## Pb2SrTe2Se [C2/m, #12]
DFT (LDA) results
remark: doubtful: it includes the strain energy of another functional's geometry
formation energy referenced to the P-3m1 phases of SrPb2Te3 and SrPb2Se3: 5.599 meV atom⁻¹